Calculated properties

formula	symmetry	system	theory	work function [eV]
Au$_4$AgSn	C2/m	(010) slab, film 13.2 angstroms in thickness	r²SCAN+SOC	4.8